Computed values

We ran r²SCAN on Li4WO5 in #79 and found that its cell volume per atom is 8.8 A^3/atom. When Zr2GeTe in #194 (spin-orbit: if heavy) is calculated with derived from the Boltzmann equation for a metal (on r²SCAN's electron-phonon coupling, with PBEsol's spin-orbit correction), the phonon-limited mass resistivity at 300 K is 234.6 μΩ cm g/cm³. When Cu2ZnSiTeSe3 in #8 is calculated with derived from AMSET without the carriers' screening of phonons (r²SCAN's bands fitted to HSE06's, with spin-orbit coupling), and from the phonons' Boltzmann equation (r²SCAN), the figure of merit zT at 600 K and optimal electron doping, with κ_l scaled from its 300 K value is 0.223. We ran r²SCAN on KIrSe2 in #164 and found that its formation energy from the elements is -0.77 eV atom⁻¹. When weberite-type Ca2Sb2O7 is calculated with r²SCAN, of the electrons alone, at long wavelengths, the double refraction is 0.018 and the index of refraction is 1.910. When the CuAuS(100) surface in #63 is calculated with r²SCAN, the surface energy γ is 0.29 J/m^2. When the Cu4AuAl(001) surface in #12 is calculated with r²SCAN, the work function Φ is 4.46 eV. When HfPdCuIn in #216 is calculated with r²SCAN+rVV10, for the best-conducting or the mean polarisation (remark: above a zero of ε1 at 0.78 eV that is too damped to count), the lowest plasmon energy for the electric field along the most conductive direction or averaged over directions is 13.45 eV.